Computed values

At the DFT-LDA level, Rh substituting for Co (11-fold site) in Co3Zn2Ge2 [R-3m] (1 in 12) shows a density of states within about 0.4 eV of the Fermi energy of 0.686 states/eV per atom.
According to r²SCAN, the point defect Va_Ni^{0} (next to 2 Ni, 4 V and 6 Zr) in orthorhombic ZrVNi [Amm2] (cell size N_atoms = 36) has a density of states within about 0.4 eV of the Fermi energy of 1.134 states/eV per atom.
At the GGA-PBEsol level, V2PdAgS4 [P-3m1] shows a density of states within about 0.4 eV of the Fermi energy of 0.403 states/eV per atom.
At the HSE level, hexagonal VWRh6 [P-6m2] shows a density of states within about 0.4 eV of the Fermi energy of 0.516 states/eV per atom.
At the DFT-LDA level, the point defect v_Al^{0} (site 3 of 3) in hexagonal CuAl5 [P-6m2] (cell size N_atoms = 24) shows a density of states within about 0.4 eV of the Fermi energy of 0.413 states/eV per atom.
At the GGA-PBEsol level, Ta substituting for Ti in Hf3Ti2C5 [C2/m] (1 in 6) shows a density of states within about 0.4 eV of the Fermi energy of 0.168 states/eV per atom.
According to r²SCAN, the point defect N_i^{0} in tetragonal Sc2Pd2Pb [P4/mbm] (cell size N_atoms = 30) has a density of states within about 0.4 eV of the Fermi energy of 0.503 states/eV per atom.
According to HSE12s, Zr6C2N [P-31m] (remark: doubtful: the cell's symmetry or starting geometry may have kept it from a lower structure) has a density of states within about 0.4 eV of the Fermi energy of 0.629 states/eV per atom.